DFT results

With r²SCAN, we obtain for the (311) surface of HfB12 [Fm-3m] a surface energy of 2.87 J/m2.
Calculations on the (210) HfO2 surface [No. 29] with r²SCAN yield a surface energy of 1.57 J/m2.
Calculations on the (110) surface of ZrTi2S [P42/n] with r²SCAN yield a surface energy of 1.60 J/m2.
With r2SCAN+rVV10, we obtain for the (010) ThTcGe2 surface [No. 62] a surface energy of 1.63 J/m2.
With r2SCAN+rVV10, we obtain for the (11-1) surface of TmSb15Br48 [Cm] a surface energy of 0.17 J/m2.
Calculations on the (001) layered Li2Ti3O7 surface with r²SCAN yield a surface energy of 0.67 J/m2.
Calculations on the (011) surface of PrPt2Si [Pnma] with r²SCAN yield a surface energy of 1.07 J/m2.
With r²SCAN, we obtain for the (111) HoZr3Ir2 surface [No. 227] a surface energy of 1.45 J/m2.
Calculations on the (11-23) surface of SrY2O [R-3m] with r²SCAN yield a surface energy of 0.52 J/m2.
With r2SCAN+rVV10, we obtain for the (010) Pb15VS48 surface [No. 1] a surface energy of 0.27 J/m2.
With r²SCAN, we obtain for the (01-1) Ag6Mo10O33 surface [No. 2] a surface energy of 0.33 J/m2.
Calculations on the (111) surface of YHf3 [Pm-3m] with r²SCAN yield a surface energy of 1.33 J/m2.
With r²SCAN, we obtain for the (102) surface of Ag2InAlSe4 [I-4] a surface energy of 0.42 J/m2.
Calculations on the (010) surface of ScGa [Cmcm] with r²SCAN yield a surface energy of 0.98 J/m2.
Calculations on the (001) surface of Hg2Cd2ZnSe5 [I-4m2] with r2SCAN+rVV10 (remark: may be polar) yield a surface energy of 1.33 J/m2.
Calculations on the (01-11) surface of Ti3Mn2Rh [P-3m1] with r²SCAN yield a surface energy of 2.03 J/m2.